First-principles data

At the PBEsol+D3(BJ) level, a (11-20)-oriented surface of SrSbAsO6 (P312, no. 149) (5.1 Å thick film) shows a valence band maximum below the vacuum level of 6.32 eV.
According to r²SCAN+rVV10, Mo substituting for Ti (Mo_Ti) in Ba2TiFeO6 (Fm-3m, no. 225) (substitution level 1/4) has a DOS within ~0.4 eV of EF of 0.127 states/eV per atom, a near-EF spin polarization of 91.41 %, a total magnetic moment per cell of 18 μB and a maximum spin magnetic moment on a single atom of 3.782 μB.
At the r²SCAN+SOC level, Pt5Cu3 (R-3m) shows a DOS within ~0.4 eV of EF of 0.681 states/eV per atom.
At the HSE06 level, the (010) surface of In2Ga3AsSb4 (Imm2) (4.4 Å film) shows a valence band maximum below the vacuum level of 5.06 eV.
According to r²SCAN+D3(BJ), N substituting for P (site 1 of 4) in Ga5AlP4As2 (Pm) (1 in 8) has a substitutional energy of 1.28 eV.
At the r²SCAN level, a (010)-oriented surface of CoNiGe2 (Pmn2_1, no. 31) (5.3 Å thick film) shows an E_vac − EF of 4.72 eV.
At the PBEsol level, neutral Na on the Ca site (Na_Ca) in NaCaLuH6 (P-6, no. 174) (vs. pure elements, 54 atoms/cell) shows an E_form of 3.59 eV.
At the HSE06 level, a (100)-oriented surface of YTaGe (P4/nmm, no. 129) (4.0 Å thick film) shows a DOS within ~0.2 eV of EF of 0.823 states/eV per atom.
According to WC, a (110)-oriented surface of MnFe3Ni (I4mm, no. 107) (7.9 Å thick film) (remark: doubtful: it includes the strain energy of another functional's geometry) has a surface energy γ of 2.82 J m⁻².
According to HSE06, CaMgTeSO8 (P3m1, no. 156) (remark: doubtful: it includes the strain energy of another functional's geometry) has a mixing energy relative to CaMgS2O8 and CaMgTe2O8 in the P-3m1 structure of 54.48 meV atom⁻¹.
According to PET-MAD-S 1.6 (machine-learned potential), Hg2SnSiP4 (Ama2, no. 40) has a formation enthalpy of -0.03 eV atom⁻¹.
According to r²SCAN+SOC, the (11-20) surface of InAuCuBi (P3m1) (4.3 Å film) (remark: doubtful) has a DOS within ~0.2 eV of EF of 0.537 states/eV per atom.
According to PET-OMAD-S+D3(BJ) (machine-learned potential), a neutral missing N atom (v_N) (next to 2 Sc and 4 Y) in Y2Sc3InN6 (P2/m, no. 10) (vs. pure elements, 24 atoms/cell) has an E_form of 4.36 eV.
According to HSE12s, Ga7Al3 (C2/m) has a computed VBM–CBM gap of 0.00 eV.
At the HSE06 level, a neutral Ni vacancy in K3NiO2 (P41212) (24-atom cell) shows a total magnetic moment per cell of 4 μB.
At the PBEsol level, Sc2Fe3Al (P63/mmc) (remark: without LO-TO splitting) shows an ω_max(Γ) of 381 1/cm.
At the r²SCAN level, Be4FeRu3Si4 (Imm2, no. 44) shows a density ρ of 6.512 g cm⁻³, a ⟨dNN⟩ of 2.388 Å, a cell length a of 4.139 Å, a b-axis lattice constant of 8.274 Å, a cell length c of 7.556 Å and a mean interatomic distance between ruthenium and its 10 nearest neighbouring atoms of 2.450 Å.
According to HSE06, YInS2 (R3m, no. 160) has a computed VBM–CBM gap of 1.31 eV.
At the HSE06 level, YNi2Zn4 (P4_2/mnm, no. 136) shows a DOS within ~0.4 eV of EF of 0.295 states/eV per atom.
According to PBEsol, a (010)-oriented surface of In3Al2P5 (Cm, no. 8) (8.1 Å thick film) has an E_vac − E_CBM of 4.13 eV.
At the r²SCAN+rVV10 level, Au substituting for Co (Au_Co) (next to 4 Al, 4 Co and 4 Ta) in TaNbCo3Al3 (P4mm, no. 99) (substitution level 1/12) shows a DOS within ~0.4 eV of EF of 0.587 states/eV per atom, a near-EF spin polarization of -8.50 %, a total magnetic moment per cell of 12.77 μB and a maximum spin magnetic moment on a single atom of 1.563 μB.
According to GW (G0W0@r²SCAN), As substituting for Se (As_Se) (site 2 of 2) in Se2S (P2_1, no. 4) (substitution level 1/24) has a computed E_LUMO − E_HOMO of 1.219 eV.
According to HSE12s, HfMoSn2Se8 (C2/m, no. 12) (remark: not the ground state) has a computed VBM–CBM gap of 0.00 eV.
At the HSE06 level, a (110)-oriented surface of MgRh2Si (Fm-3m, no. 225) (8.4 Å thick film) shows an E_vac − EF of 4.26 eV.